First-principles data

crystal; system; method; remark; A_iso(²⁵Mg) [MHz]; ²⁵Mg axial hyperfine parameter b (A∥ = a + 2b) [MHz]
magnesium monoxide; Na-Li pair (Na_Mg–Li_Mg), charge -1, spin 1/2, about Cs symmetry, nucleus: Mg with 6 O at 2.03 to 2.14 Å, 2.03 Å from the atom with the most spin; PBEsol on HSE06 geometries; "HSE06, which gave the structure, may spread the hole too far; the isotropic part lacks core polarization"; 2.20; -0.23